[HSE06 on r2SCAN geometries] reduced-density amorphous InGaZnO4 (ρ = 4.75 g cm⁻³), Zn atom (bonded to 4 O; 2.97 Å from the defect) at an O vacancy (charge 0; the missing O was bonded to 2 In and 1 Ga; nearest metals In at 1.5 Å, Ga at 1.9 Å, Zn at 3.0 Å, In at 3.1 Å and Ga at 3.4 Å) (remark: such values missed their lab check; a learned potential made the glass; includes a lasting rearrangement of the glass): zinc-67 quadrupolar coupling C_Q = 21.7 MHz
[r2SCAN] amorphous oxide with a metal composition of In:Ga:Zn = 2:1:1, Zn atom (bonded to 4 O; to 5 O without the defect; 2.21 Å from the defect) at an O vacancy holding two H (charge 0; as two H on metals; the missing O was bonded to 1 In, 1 Ga and 2 Zn; nearest metals In at 1.9 Å, Ga at 2.0 Å, Zn at 2.1 Å, Zn at 2.2 Å and Zn at 3.6 Å) (remark: such values missed their lab check; a learned potential made the glass): zinc-67 quadrupolar coupling C_Q = -21.8 MHz, electric field gradient asymmetry parameter = 0.89
[r2SCAN] amorphous oxide with a metal composition of In:Ga:Zn = 1:1:2, Zn atom (bonded to 4 O; 1.94 Å from the defect) at an O vacancy (charge +2; the missing O was bonded to 2 Ga and 1 Zn; nearest metals Ga at 1.7 Å, Zn at 1.9 Å, Ga at 1.9 Å, Zn at 3.3 Å and In at 3.3 Å) (remark: such values missed their lab check; a learned potential made the glass; the structure isn't a minimum in HSE06; includes a lasting rearrangement of the glass): zinc-67 quadrupolar coupling C_Q = -15.6 MHz, electric field gradient asymmetry parameter = 0.87
[HSE06 on r2SCAN geometries] amorphous oxide with a metal composition of In:Ga:Zn = 1:1:4, Zn atom (bonded to 5 O; 3.84 Å from the defect) at an O vacancy holding two H (charge +2; as one H on metal and a hydroxyl; the missing O was bonded to 2 Ga and 1 Zn; nearest metals Ga at 1.8 Å, Zn at 1.9 Å, Ga at 2.0 Å, Ga at 3.2 Å and Ga at 3.4 Å) (remark: such values missed their lab check; a learned potential made the glass; the sign means little, as η is near 1): zinc-67 quadrupolar coupling C_Q = -29.9 MHz